Compound	Symmetry	Theory	ΔH_f [eV atom⁻¹]
Ca2PtIn	P4/mmm	DFT (LDA)	-0.7